{"compound": "bare Ru(0001) slab", "system": "C atom (bonded to 3 H and Hf; one of 2 alike) of intact adsorbed HfCp2Me2, adsorption density 0.99 nm⁻²", "method": "r²SCAN ΔSCF on r²SCAN+rVV10 geometries", "remark": "not checked against measurements; at best metastable, as a reacted form is lower; the hole is probably overscreened in this small cell; a charge-transfer final state, so the main line may lie higher", "core-level C 1s binding-energy shift (relative to C bonded to 3 H and Hf in gaseous HfCp2Me2, after adding the adsorbate-free surface's work function) [eV]": 0.23, "final-state (screening) part of the C 1s shift (relative to C bonded to 3 H and Hf in gaseous HfCp2Me2, after adding the adsorbate-free surface's work function) [eV]": -1.31}
{"compound": "Ti-doped polar orthorhombic Hf0.5Zr0.5O2 (Pca2₁) with Ti on 6.25% of cation sites", "system": "(111) thin film, in-plane biaxial strain -1%, one Hf15Zr15Ti2O64 quasirandom supercell, homogeneous ferroelectric switching with the path passing through the tetragonal polymorph", "method": "r²SCAN+rVV10", "V‡ per cation site [Å³]": 33.14, "calculated band gap (at the transition state) [eV]": 3.48}
{"compound": "conversion of surface-bound TiCpCl3 and AlCl3 to surface-bound TiCpCl2 and AlCl4 on the aluminum-terminated (110) face of γ-phase TiAl", "method": "RPBE//rev-vdW-DF2", "remark": "may include the slab's own magnetism; DFT didn't follow the whole path; further bonds break past the saddle", "activation energy relative to the separately adsorbed reactants [eV]": 0.96}
{"compound": "aqueous equilibrium [La(H2O)9]³⁺ + C6H5O7³⁻ ⇌ [La(C6H5O7)(H2O)6] + 3 H2O", "system": "ligand, in any protonation state: citrate", "method": "ωB97M-V/SMD//B3LYP-D4 with 12 explicit outer waters", "remark": "this method missed its lab check; the method's mean absolute error on like measurements is 1.8 log units", "log₁₀ K_bind (25 °C)": 9.5, "ΔG°_rxn(25 °C) [kJ mol⁻¹]": -54.0}